HSE06-D3(BJ)//r2SCAN+rVV10 run on hydroxylated monoclinic HfO₂ (001) with a bridging OH density of 7.6 nm⁻², reaction O-H* + SiH2(NEt2)2 → O-SiH2(NEt2)* + HNEt2 (first ligand exchange), 1.06 nm² supercell (remark: not checked against measurements) finished: adsorption energy before reaction (negative if bound) = -1.76 eV, reaction energy (from the separated reactants to the separated products) = -1.01 eV, reaction energy (from the separated reactants to the separated products, at the best site found) = -1.35 eV, reaction energy (from the separated reactants to the adsorbed products, before desorption) = -1.70 eV, desorption energy of the gaseous product = 0.69 eV
rev-vdW-DF2//r2SCAN+rVV10 run on bare α-MoO3(010), ligand transfer O* + GeF4 → O-GeF3* + F*, which hands F to a top Mo atom (originally bonded to 6 O), 1.29 nm² cell (remark: not checked against measurements; the slab may be too thin) finished: adsorption energy before reaction (negative if bound) = -0.22 eV, reaction energy (from the separated reactants to the product) = 0.43 eV